Simulation summary

Q: What does transition-state theory on r²SCAN+rVV10 give for the reaction [CH3O3S]* + Mo(CO)6 → [CH3O3S]Mo(CO)5* + CO at a full inhibitor layer of methanesulfonic acid (bound by MeSO3H + OH* → CH3SO3* + H2O; 3.4 per nm²), less one molecule per cell, on a-SiO2 with an OH site density of 4.1 sites/nm² (1.45 nm² cell, gas at 10 Pa) (remark: not checked against measurements; one patch of a glass that a learned potential made; the slab has a lower form; with estimated vibrations)?
A: The log₁₀ of the Arrhenius prefactor for the surface reaction starting from the adsorbed state, in s⁻¹, at 250 °C is 13.2 and the log10 of the rate constant from the adsorbed state in s⁻¹ at 250 °C is -2.4.

Q: What does transition-state theory on r²SCAN+rVV10 give for the reaction [C4H9S]* + Hf(OtBu)4 → OtBu* + [C4H9S]Hf(OtBu)3 (Hf(OtBu)4 = tetrakis(tert-butoxo)hafnium) at a full inhibitor layer of butanethiol (bound by BuSH → C4H9S* + ½ H2; 5.7 per nm²), less one molecule per cell, on bare Ru(0001) (1.57 nm² cell, gas at 10 Pa) (remark: not checked against measurements; a surface atom is drawn up, over an unknown barrier; an inhibitor lifts off the surface, over an unknown barrier; from a constrained structure, not a true saddle; with estimated vibrations)?
A: The log₁₀ of the Arrhenius prefactor for the surface reaction starting from the adsorbed state, in s⁻¹, at 250 °C is 11.8 and the log10 of the rate constant from the adsorbed state in s⁻¹ at 250 °C is -48.0.

Q: What does transition-state theory on r²SCAN+rVV10 give for the reaction Mo(NtBu)2(NMe2)2 → Mo(NtBu)(NMe2)2* + NtBu* (Mo(NtBu)2(NMe2)2 = bis(tert-butylimido)bis(dimethylamido)molybdenum) at a full inhibitor layer of acetic acid (bound by AcOH → C2H3O2* + ½ H2; 7.4 per nm²) on bare W(110) (1.48 nm² cell, gas at 10 Pa) (remark: not checked against measurements; a surface atom is drawn up, over an unknown barrier; from a constrained structure, not a true saddle; with estimated vibrations)?
A: The log₁₀ of the Arrhenius prefactor for the surface reaction starting from the adsorbed state, in s⁻¹, at 250 °C is 9.2 and the log10 of the rate constant from the adsorbed state in s⁻¹ at 250 °C is -72.9.